Calculated properties

bare Ir(111), C atom (in C14H17Ru; bonded to H and 2 C, and to Ir of the surface; one of 2 alike) of reacted Ru(EtCp)2 (split into C14H17Ru (on Ir) and H (on Ir)), coverage 0.98 per nm² by RPBE ΔSCF on r2SCAN+rVV10 geometries (remark: not checked against measurements; other products may be lower) → core-level C 1s binding-energy shift (relative to C bonded to H, 2 C and Ru in gaseous Ru(EtCp)2, a mean over 8 such atoms, after adding the adsorbate-free surface's work function) -0.26 eV
interstitial Si near the interface of HfO2/SiO2 on Si(001), 1.3 Å into the amorphous HfO2 from interface 2, the first interface of SiO2 with HfO2, bonded to 1 Hf + 3 O at charge +2, bonded to 3 O + 1 Si at charge 0, Fermi level at the VBM of Si, against Si by DFT (r2SCAN) (remark: one site in one model; includes a wider rearrangement of the stack; its depth differs with its charge; not checked against measurements) → E<sub>f</sub> (q = +2) 1.20 eV, E<sub>f</sub> (q = +1) 1.87 eV
H/diamond(111) (one H on each outermost C), band of the antisymmetric deformation of CH3 bonded to N (mixed with the umbrella of CH3 bonded to N; 12 modes per cell) at the reacting site after the step C-H* + Hf(NMe2)4 → C-Hf(NMe2)3* + HNMe2, lateral cell size 0.9 nm² by DFT (PBEsol) (remark: not checked against measurements; the product may have lower forms; rough, from few k-points) → IR intensity per cell summed over both in-plane directions 71 km/mol
V-substituted SiGe (F-43m, 3.12% V occupancy on the Ge site, 7.3×10²⁰ cm⁻³), ordered-alloy model without spin-orbit coupling, periodic arrangement of neutral dopant atoms, undoped bulk r2SCAN cell dimensions by LAK on r2SCAN geometries (remark: not checked against measurements; the mass is rough, as the band is strongly mixed) → band velocity renormalization v/v<sub>undoped</sub> at the Fermi surface (corrected for Brillouin-zone folding) 0.71
(-111)-oriented monoclinic HfO<sub>2</sub> after surface hydroxylation (2.3 × 10¹⁴ terminal and 2.3 × 10¹⁴ bridging OH groups/cm²), C atom (in C12H30N4W; bonded to 3 H and N; C-N 1.48 Å) of reacted W(NtBu)2(NMe2)2 (turned into C12H31N4OW (with OH from the slab, on Hf and O)), surface coverage 0.57 nm⁻² by r2SCAN+rVV10 (remark: other products may be lower) → shortest C-H bond distance 1.08 angstrom, length of the longest carbon–hydrogen bond 1.10 angstrom, vertical distance above the highest heavy atom of the adsorbate-free surface 1.1 angstrom
O solute at the fcc Al Σ5 (001) twist boundary, interstitial occupancy, solute areal density of 2.51×10¹⁴ cm⁻² by PBEsol + Landauer transport (remark: the same calculation in r2SCAN missed its lab check on pure metals' clean boundaries; the solute changed the boundary's structure; may not be converged) → additional specific resistance due to the solute 0.111 fΩ m², area-normalized resistance 0.334 fΩ m², 1 − T̄ (T̄ = mean electron transmission probability) 34.0 %, specific Landauer conductance (per unit area) 1.018 ×10¹⁵ S/m²
surface-hydroxylated (0001) α-Al<sub>2</sub>O<sub>3</sub> (areal density of bridging OH = 15.3 nm⁻²), C atom (in C4H10O2Si; bonded to 3 H and C; one of 2 alike) of the adsorbed product of the step O-H* + O-Si(OEt)3* → (O)2Si(OEt)2* + EtOH (earlier: Si(OEt)4 binds at O-H and loses OEt as EtOH), surface coverage 0.73 nm⁻² by PBEsol ΔSCF on r2SCAN+rVV10 geometries (remark: its lab check passed, but had no case like this; the product may have lower forms) → C 1s binding energy (referenced to the vacuum level of the adsorbate-free surface, calibrated to one measured line) 289.41 eV
a-InGaZnO<sub>4</sub> with OH coverage of 6.9 nm⁻², Cl atom (bonded to Ga of the surface; accepting an H bond from O) of reacted TaCl5 (split into Cl4Ta (on In and O) and Cl (on Ga)), surface coverage 0.86 nm⁻² by r2SCAN ΔSCF on r2SCAN+rVV10 geometries (remark: not checked against measurements; one small patch, and a learned potential made the glass; the surface is metastable, as it has a lower form; other products may be lower) → Cl 2p3/2 chemical shift referenced to gas-phase TaCl<sub>5</sub>, mean of 5 Cl bonded to Ta -3.08 eV, initial-state effect on the chlorine 2p3/2 binding-energy shift with respect to Cl bound to Ta in gas-phase TaCl<sub>5</sub>, an average over 5 such atoms -2.18 eV, final-state effect on the Cl 2p3/2 BE shift, referenced to Cl bonded to Ta in the gas-phase TaCl<sub>5</sub> molecule (average of 5 such atoms) -0.90 eV
gaseous Sb(SiMe3)2, name: bis(trimethylsilyl)antimony by G0W0@ωB97X-D3(BJ)//ωB97X-D3(BJ) (remark: not checked against measurements) → electron binding energy of occupied level 7, numbered downward from the highest with degenerate levels taken together 11.1 eV, electron binding energy of occupied level 8, numbered downward from the highest with degenerate levels taken together 13.6 eV, electron binding energy of occupied level 9, numbered downward from the highest with degenerate levels taken together 13.8 eV, electron binding energy of occupied level 10, numbered downward from the highest with degenerate levels taken together 14.0 eV, electron binding energy of occupied level 11, numbered downward from the highest with degenerate levels taken together 14.3 eV, electron binding energy of occupied level 12, numbered downward from the highest with degenerate levels taken together 14.6 eV
zinc blende Al0.75Sc0.25N with As on 2.08% of the anion sites, stress-free, one quasi-random Al36Sc12N47As cell by r2SCAN+rVV10 → ECN of As 4.0, d<sub>mean</sub>(As), bond length 2.311 angstrom
RhSi (rhodium monosilicide) (Pnma), Br in an interstitial position, another low-energy configuration, substitutional Br on the Si sublattice with the ejected Si left off-lattice, Br with 6 Rh and 3 Si neighbors and 0.09 Å from the closest Si site of the perfect crystal by r2SCAN+rVV10 on rescaled r2SCAN geometries (remark: not checked against measurements; the lowest interstitial has a host atom off its site, which may take a high barrier to reach; the small cell strains the interstitial, raising its energy) → energy above the r2SCAN ground-state configuration (Br coordinated by 6 Rh and 4 Si, host Si displaced from its lattice position, ZPE not included) 0.08 eV
ZB indium monophosphide, P interstitial, charge +1, Cs symmetry, local vibrational mode: the 2nd highest of 7 found about its light atoms by RPBE at r2SCAN's lattice → ω<sub>harm</sub> (64-site cell, 1 k-point) 394 cm⁻¹
wurtzite gallium mononitride (P6<sub>3</sub>mc), Be-on-Ga substitution adjacent to a Mn-on-Ga substitution, charge -1, spin 2, about Cs symmetry, nucleus: Mn with 4 N at 1.92 to 2.04 Å, part of the defect and with the most spin by DD-PBE0 on HSE06 geometries (remark: transition-metal guests' couplings missed their lab check; the orbital term is left out, and may be large) → ⁵⁵Mn isotropic hyperfine coupling constant -95.0 MHz, ⁵⁵Mn anisotropic hyperfine coupling b (A∥ = a + 2b) -24.4 MHz
amorphous In-Ga-Zn oxide (In:Ga:Zn = 2:3:1), Ga atom (bonded to 4 O; 3.89 Å from the defect) at an O vacancy holding one H (charge +1; as H on metal; the missing O was bonded to 2 In and 1 Ga; nearest metals Ga at 1.9 Å, In at 1.9 Å, In at 2.5 Å, Ga at 2.9 Å and Zn at 3.0 Å) by DFT (r2SCAN) (remark: such values missed their lab check; a learned potential made the glass) → ⁷¹Ga quadrupolar coupling constant C_Q -10.2 MHz, η<sub>Q</sub> 0.46
clean (111) surface of nickel, band of the Ni-O stretch of O bonded to Mo and Ni (2 modes per cell) at the reacting site after the step MoO2Cl2 → MoO2Cl* + Cl*, lateral cell size 0.8 nm² by r2SCAN+rVV10 (remark: the product may have lower forms) → ⟨d⟩ of the stretching bonds 1.973 angstrom, Cartesian interatomic force constant along the bond 3.9 eV/Å²
wurtzite aluminium nitride, K-on-Al substitution, charge -1, spin 1/2, about Cs symmetry, nucleus: Al with 4 N at 1.87 to 1.90 Å, 4.48 Å from the atom with the most spin, mean of 2 alike by hybrid DFT (HSE06) (remark: the isotropic part lacks core polarization) → aluminum-27 A-tensor principal value closest to zero 3.26 MHz, intermediate-magnitude principal component of A(²⁷Al) 3.27 MHz, largest-magnitude principal component of A(²⁷Al) 7.79 MHz
gas-phase insertion TaH3Cp2 + SiHCl → TaH2(SiH2Cl)Cp2 by ωB97M-V//ωB97X-D3(BJ) → κ<sub>Eck</sub> at 100 °C for the highest-lying TS 1, κ<sub>Eck</sub> at 200 °C for the highest-lying TS 1, κ<sub>Eck</sub> at 300 °C for the highest-lying TS 1, κ<sub>Eck</sub> at 400 °C for the highest-lying TS 1
fluorinated (-111) surface of monoclinic HfO<sub>2</sub> with 18.3 F atoms per nm², reaction Hf(C2H5)* + F* + Zn(C2H5)2(g) → Hf(C2H5)2* + ZnF(C2H5)(g) at a top Hf atom (originally bonded to 6 F; already out on the surface, 6.3 Å from its lattice site), rebuilt surface, 1.31 nm² simulation cell by HSE06-D3(BJ)//r2SCAN+rVV10 (remark: not checked against measurements; the surface has many rebuilt forms, and lower ones may exist; the surface is metastable, as it has a lower form) → reaction energy of ligand uptake 1.13 eV
a-InGaO (In:Ga = 1:2), O atom (bonded to 3 Ga; 2.52 Å from the defect) at interstitial H (charge -1; as a hydroxyl; nearest metals Ga at 2.4 Å, Ga at 2.5 Å, Ga at 2.7 Å, Ga at 2.8 Å and In at 3.2 Å) by LAK on r2SCAN geometries (remark: such values missed their lab check; a learned potential made the glass; it may ionize in a larger cell; metals trap two of the electrons, and in HSE06 such forms are almost never as stable as charge +1; the sign means little, as η is near 1) → ¹⁷O quadrupole coupling constant (C_Q) -4.33 MHz
gas-phase dissociative electron attachment e⁻ + Mg(OH)(acac) → Mg(acac) + OH⁻, acac: acetylacetonato by r2SCAN-D4//ωB97X-D3(BJ) (remark: not checked against measurements) → thermochemical threshold at 0 K 3.10 eV
a-InGaO (In:Ga = 2:1), O atom (bonded to 2 In and 2 Ga; 3.89 Å from the defect) at an O vacancy (charge +2; the missing O was bonded to 3 In and 1 Ga; nearest metals In at 2.3 Å, Ga at 2.4 Å, In at 2.5 Å, In at 3.2 Å and Ga at 3.5 Å) by DFT (r2SCAN) (remark: such values missed their lab check; a learned potential made the glass) → ¹⁷O quadrupole coupling constant (C_Q) 3.06 MHz, η<sub>Q</sub> 0.63
4H-carborundum (P6<sub>3</sub>mc), Cd-on-Si substitution, 4H polytype, charge +1, spin 3/2, on the hexagonal site of Si, about C3v symmetry, nucleus: C with 3 Si at 1.86 Å and 1 Cd at 2.18 Å, with the most spin, mean of 4 alike by r2SCAN on HSE06 geometries (remark: in a test radical the isotropic part was over 25% off the all-electron value) → ¹³C isotropic hyperfine parameter a<sub>iso</sub> 20.9 MHz, axial component b of the carbon-13 hyperfine tensor (A∥ = a + 2b) 13.0 MHz
the reaction HCOOH* → CHOH* + O* on Rh(111) precovered with 1.9 (Cp) per nm², 1.57 nm² cell by r2SCAN+rVV10//rev-vdW-DF2 (remark: the same calculation in rev-vdW-DF2 missed its lab check on clean surfaces' barriers; any barrier to entering the layer is left out; the slab's lower magnetic state isn't used) → transition-state energy relative to the gas-phase reactant 0.06 eV
H-containing amorphous SiOCN (11 at.% H, simulated as Si<sub>40</sub>O<sub>40</sub>N<sub>18</sub>C<sub>10</sub>H<sub>14</sub>), reaction Si-N + H2S → Si-SH + H-N of one molecule with one Si-N bond, minimum from a search over such bonds by rev-vdW-DF2 on r2SCAN+rVV10 geometries (remark: barely checked against measurements; the glass is a bond-switching model; probably about 0.2 eV too low, to judge by coupled cluster on molecules; the attacked bond doesn't fully break) → saddle-point energy (isolated molecule + pristine glass taken as zero) 0.13 eV